With rev-vdW-DF2, we obtain for Cu(111) with adsorbed W(CO)6 and no other surface species or termination layer (intact molecule, surface coverage 1.14 nm^-2) (remark: at best metastable, as a reacted form is lower in r2SCAN+rVV10) a shortest C-Cu bond length between adsorbate and surface of 2.02 Å.